Calculated properties

| crystal | symmetry | system | functional | remark | formation energy [eV] |
|---|---|---|---|---|---|
| V3C2 | R-3c | neutral C vacancy, 40-atom cell, V-rich | MACE-MPA-0 (machine-learned potential) | - | 0.25 |
| SrAuZn11 | P-1 | neutral vacant zinc site (VZn) (next to 1 Au, 1 Sr and 12 Zn), 26-atom supercell, referenced to the pure elements | r2SCAN+SOC | doubtful: it includes the strain energy of another functional's geometry | 0.79 |
| Sr2TiAlO6 | Fm-3m | neutral vacant titanium site (VTi), 40-atom supercell, referenced to the pure elements | hybrid DFT (HSE06) | doubtful: it includes the strain energy of another functional's geometry | 20.08 |
| Sc6Sb2As3Te | C2/m | neutral vacant scandium site (VSc) (next to 3 As and 3 Sb), 36-atom supercell, referenced to the pure elements | DFT-PBEsol | - | 3.92 |
| MoVS3Se | Pmm2 | neutral S vacancy (site 2 of 3), 24-atom cell, from the pure elements | DFT (LDA) | doubtful: it includes the strain energy of another functional's geometry | 2.68 |
| Mg3Y3CuZnGa | P3 | neutral Mg vacancy, 27-atom cell, from the pure elements | hybrid DFT (HSE06) | doubtful: it includes the strain energy of another functional's geometry | 1.72 |
| ordered Hg0.625Zn0.375Te | P1 | neutral vacant tellurium site (VTe) (site 4 of 8), 32-atom supercell, referenced to the pure elements | DFT (r2SCAN) | - | 1.42 |
| InGaAl2P4 | P2221 | neutral P vacancy (next to 2 Al, 1 Ga and 1 In), 32-atom cell, from the pure elements | hybrid DFT (HSE06) | doubtful: it includes the strain energy of another functional's geometry | 3.71 |